crystal, symmetry, case, observed, method, remark, result
O1 Zn1, "Imm2, #44", under -4.5% of biaxial strain in the (110) plane, "unstrained O1 Zn1 (wurtzite, P63mc): band gap = 3.4 eV (300 K)", GGA-PBEsol, -, calculated largest spacing between adjacent energy levels near the Fermi level 0.611 eV; calculated HOMO-LUMO energy gap ΔE_HL 0.611 eV
Au4 In2 Rb1, "I4/mcm, #140", "(101) slab, 12.1 Å film", -, r2SCAN+SOC, doubtful, electronic density of states near the Fermi level (within about 0.2 eV) 0.304 states/eV per atom
fcc Ir, Fm-3m, "neutral N interstitial, 27-atom cell", -, GGA-PBEsol, -, electronic density of states near the Fermi level (within about 0.4 eV) 0.909 states/eV per atom
Ni1 Si4 Ti1, "P4/mmm, #123", "(101) slab, 12.6 Å film", -, MACE-MPA-0 (machine-learned potential), -, surface energy 1.27 J/m2